| Crystal | Space group | Method | Calculated difference between the direct and fundamental G0W0 band gaps without excitonic effects [eV] |
|---|---|---|---|
| CsBi2F7 | Pmmn | G0W0@r²SCAN | 0.00 |
| LaTaO2F4 | I4/m | G0W0@r²SCAN | 0.32 |